Computed values

- cesium cadmium zinc phosphide (Cs2CdZnP2) (space group P-6m2): DFT-LDA formation energy -0.38 eV atom⁻¹
- Ga3BN2P2 (space group P-4m2): r²SCAN formation energy -0.38 eV atom⁻¹
- silver lithium antimonide (Ag2LiSb) (space group P6_3/mmc): mBEEF formation energy -0.25 eV atom⁻¹
- silver bismuth oxide (AgBi3O6) (space group P2/m): GGA-PBEsol formation energy -0.96 eV atom⁻¹
- ScSr2O3Cl (space group P4/nmm): MACE-MPA-0 (machine-learned potential) formation energy -3.16 eV atom⁻¹
- Al3In3PSb5 (space group P3m1): HSE (remark: doubtful: it includes the strain energy of another functional's geometry) formation energy -0.25 eV atom⁻¹
- copper gold aluminum sulfide (CuAuAl2S4) (space group I-4): r²SCAN formation energy -0.86 eV atom⁻¹
- intermetallic NiCuAl2 (space group P3m1): GGA-PBEsol formation energy -0.10 eV atom⁻¹
- KB2TaO6 (space group R-3): r²SCAN formation energy -2.77 eV atom⁻¹
- intermetallic Co2NiIn3 (space group C2/m): rVV10 (remark: doubtful: it includes the strain energy of another functional's geometry) formation energy 0.26 eV atom⁻¹
- GaIn4AsP4 (space group Imm2): DFT-LDA formation energy -0.23 eV atom⁻¹
- Pt4S5Se3 (space group Pm): DFT-LDA (remark: doubtful: it includes the strain energy of another functional's geometry) formation energy -0.47 eV atom⁻¹
- Al2Ga4BSb7 (space group R3m): r²SCAN formation energy -0.08 eV atom⁻¹
- B5P3NSb (space group R3m): PET-OMat-S (machine-learned potential) formation energy 0.04 eV atom⁻¹
- BaAuNaTeSe (space group P2): GGA-PBEsol formation energy -1.07 eV atom⁻¹
- intermetallic CuAl4 (space group R-3m): SevenNet-l3i5 (machine-learned potential) formation energy -0.06 eV atom⁻¹
- Al2CaB2O7 (space group R32): GGA-PBEsol formation energy -2.91 eV atom⁻¹
- strontium europium platinum germanide (SrEuPt2Ge6) (space group Amm2): r²SCAN formation energy -0.68 eV atom⁻¹
- intermetallic TiMo2Cu (space group F-43m): HSE (remark: doubtful: it includes the strain energy of another functional's geometry) formation energy 0.13 eV atom⁻¹
- strontium magnesium silicide (SrMg3Si2) (space group Pn-3m): GGA-PBEsol formation energy -0.05 eV atom⁻¹
- B4AsBi3 (space group I-42m): r²SCAN formation energy 0.59 eV atom⁻¹
- rubidium thallium barium bromide (RbTlBa2Br6) (space group R3): PET-OMat-S (machine-learned potential) formation energy -1.97 eV atom⁻¹
- intermetallic NbPt3 (space group P6_3/mmc): MACE-MPA-0 (machine-learned potential) formation energy -0.66 eV atom⁻¹
- Mg2Cd3S4Se (space group Imm2): GGA-PBEsol formation energy -0.92 eV atom⁻¹